DFT results

r2SCAN predicts that MgZnSn₂P₄O₁₆ (space group No. 12) (+1.5% biaxial strain in the (001) plane) has a me* of 0.49 m0.

HSE06 gives VPt₄Si₅ (space group No. 156) (+2.4% biaxial strain in the (0001) plane) a volume of 16.5 A^3/atom.

r2SCAN predicts that TiCo4Ir (space group F-43m) (remark: doubtful) has a mass density of 10.87 g/cm³, a ⟨dNN⟩ of 2.476 angstrom, a lattice constant a of 6.624 angstrom and a mean distance d_avg of the 16 nearest atoms from the Ir site of 2.777 angstrom.

SevenNet-l3i5 (machine-learned potential) gives YGaPbSi (space group No. 123) a single-crystal elastic constant C44 of 11.59 GPa, a Poisson's ratio (Hill) of 0.397, an aggregate compressional wave velocity VP of 3.283 km s⁻¹, an isotropic aggregate VS of 1.356 km s⁻¹ and a Debye temperature derived from elastic moduli of 160.0 K.